cubic trihafnium tetranitride, +1.2% strain applied along the [111] axis; GLLB-SC; average electron effective mass: 0.45 m_e
Si3CS8 (space group C2); GGA-PBEsol; average electron effective mass: 0.92 m_e
BP (space group P63/mmc); r²SCAN; average electron effective mass: 0.43 m_e [experiment: BP (zincblende, F-43m): electron mass 0.67 m_e (300 K)]
C<sub>46</sub>H<sub>26</sub>Br<sub>6</sub>N<sub>8</sub>O<sub>12</sub> (space group P-1); vdW-DF2 (remark: doubtful); average electron effective mass: 7.57 m_e
C<sub>28</sub>H<sub>24</sub>N<sub>2</sub>O<sub>4</sub>S<sub>4</sub> (space group P-1), at a pressure of 1.5 GPa; r2SCAN+D4; average electron effective mass: 1.75 m_e
MgCd<sub>2</sub>Sn<sub>2</sub>S<sub>5</sub> (space group R-3m); HSE; average electron effective mass: 0.23 m_e
ordered Sc<sub>0.5</sub>In<sub>2.5</sub>BN<sub>4</sub> (space group P3m1); TM (remark: doubtful: the gap is so narrow that the bands may be inverted); average electron effective mass: 0.07 m_e
ordered Zr<sub>0.75</sub>Ti<sub>0.25</sub>Se<sub>2</sub> (space group P-43m); r2SCAN-L (remark: doubtful); average electron effective mass: 0.71 m_e
KNbS<sub>2</sub> (space group P-6m2); r²SCAN (remark: doubtful); average electron effective mass: 0.92 m_e
C<sub>6</sub>Br<sub>6</sub> (space group P2<sub>1</sub>/c), (100) biaxial strain, ε<sub>∥</sub> = +1.5%, ε<sub>⊥</sub> = 0; rVV10; average electron effective mass: 0.54 m_e
CH4N2O (space group Pnma); r2SCAN+D3(BJ)-ATM+SOC; average electron effective mass: 0.91 m_e
Ba<sub>3</sub>Mg<sub>4</sub>Zn<sub>2</sub>Sb<sub>6</sub> (space group P31m); GGA-PBEsol; average electron effective mass: 0.12 m_e
As (space group R-3m); MN12-SX; average electron effective mass: 0.41 m_e
CsAlTe<sub>2</sub> (space group C2/c); GGA-PBEsol; average electron effective mass: 0.76 m_e
ordered Sn<sub>0.5</sub>Si<sub>0.5</sub>O<sub>2</sub> (space group P312), ε<sub>biax</sub> = -1.5% in the (0001) plane; mBJ; average electron effective mass: 0.86 m_e
H4SnNCl3 (space group R3); PBEsol+D3(BJ) (remark: doubtful: it relaxed to a cell whose proportions differ from the given one's by over 8%); average electron effective mass: 0.43 m_e
YSO (space group Cm); r²SCAN (remark: doubtful); average electron effective mass: 1.84 m_e
MgSbTe2I (space group C2/m); PBEsol+D3 (remark: doubtful); average electron effective mass: 0.26 m_e
C<sub>10</sub>H<sub>4</sub>Br<sub>2</sub>N<sub>4</sub>S<sub>4</sub> (space group P2<sub>1</sub>/c), at a pressure of 3 GPa; r2SCAN+D3(BJ); average electron effective mass: 1.52 m_e
As2SSe2 (space group C2/m), at 1 GPa; LDA+SOC; average electron effective mass: 0.13 m_e
YScIn<sub>2</sub>N<sub>4</sub> (space group R3m), ε<sub>biax</sub> = +2% in the (0001) plane; r²SCAN; average electron effective mass: 0.24 m_e
GeP (germanium monophosphide) (space group Cmc2<sub>1</sub>), at the lattice parameters of SiP; r2SCAN+D3(BJ); average electron effective mass: 0.36 m_e
NaNCO (space group Cm); DFT-LDA; average electron effective mass: 0.66 m_e
C<sub>6</sub>H<sub>4</sub>Br<sub>2</sub>O<sub>2</sub>S (space group Pc), ε<sub>biax</sub> = -1% in the (001) plane; r2SCAN+D3(BJ); average electron effective mass: 1.01 m_e
ScHfNO<sub>2</sub> (space group I2<sub>1</sub>2<sub>1</sub>2<sub>1</sub>), ε<sub>biax</sub> = +2% in the (001) plane; DFT-LDA; average electron effective mass: 0.63 m_e
CH4N2S (space group P21/c), at 4 GPa; vdW-DF-C09 (remark: doubtful); average electron effective mass: 0.88 m_e
ordered CdAl<sub>1.5</sub>Ga<sub>0.5</sub>Se<sub>4</sub> (space group C2); GGA-PBEsol; average electron effective mass: 0.17 m_e
YLuMg<sub>2</sub>P<sub>2</sub>O<sub>2</sub> (space group P2/m); GGA-PBEsol; average electron effective mass: 0.38 m_e
wolframite-type MgMoO4 (space group P2/c); GGA-PBEsol; average electron effective mass: 1.80 m_e
C<sub>13</sub>H<sub>6</sub>F<sub>4</sub>O<sub>4</sub>Te (space group P2<sub>1</sub>2<sub>1</sub>2<sub>1</sub>); r2SCAN+D3(BJ) (remark: doubtful); average electron effective mass: 4.09 m_e
ZrMo<sub>2</sub>O<sub>8</sub> (zirconium(IV) molybdate) (space group P-3m1), at a pressure of 1.5 GPa; DFT-LDA; average electron effective mass: 0.84 m_e
CsScS2 (space group R-3m); HSE; average electron effective mass: 0.49 m_e